molybdenum at the (11-23)[1-100] symmetric tilt grain boundary in hcp ruthenium, substitutional at the most compressed Ru site, one solute per 0.83 nm²; DFT-r2SCAN (remark: this method missed its lab check); solute binding energy relative to a substitutional site in bulk Ru, negative if bound -0.04 eV